When an O atom (of a hydroxyl; neighbours Ga at 1.88 Å (which has 4 O), In at 2.15 Å (5 O); H at 0.993 Å; 0.99 Å from the defect) at an O vacancy holding two H (charge +2; as one H on metal and a hydroxyl; the missing O was bonded to 2 In and 2 Zn; nearest metals Zn at 1.9 Å, Zn at 2.0 Å, In at 2.3 Å, In at 2.7 Å and Ga at 3.5 Å) in underdense amorphous InGaZnO₄ of density 5.24 g/cm³ is calculated with HSE06 on r²SCAN geometries (remark: such values missed their lab check; a learned potential made the glass), the C_Q (e²qQ/h) of ¹⁷O is 6.08 MHz and the ηQ is 0.74.